Calculated properties

hexagonal Sc3Ir2CuAl3 in P-62m by r2SCAN -> DOS(EF) 0.66 per eV per atom
hexagonal Hf2InN in P6_3/mmc by r2SCAN -> ρλ figure of merit along the worst transport axis 17.6 ×10⁻¹⁶ Ω m²
orthorhombic MnRh6Al5 in Cmmm by r2SCAN -> average Bader volume of Mn 9.9 Å3, average Bader volume of Rh 20.7 Å3, average Bader volume of Al 5.2 Å3
orthorhombic Ho5NiSb2 in Pnma, 121Sb Mössbauer effect by r²SCAN+rVV10 -> Sb isomer shift relative to InSb 1.82 mm/s, quadrupole coupling eQV_zz at the Sb site 2.44 mm/s, EFG Vzz (Sb) -5.57 ×10²¹ V/m², Sb-site field-gradient asymmetry parameter 0.74